{"formula": "Pd3Te2", "sg": "Cmcm", "case": "substitutional platinum on the palladium site (Pt_Pd) (9-fold site), 5.56% Pt doping", "xc": "r2SCAN+SOC", "density of states within about 0.4 eV of the Fermi energy [states/eV per atom]": 0.530}
{"formula": "RuCuAl2", "sg": "Fm-3m", "xc": "HSE06", "calculated electronic band gap [eV]": 0.00}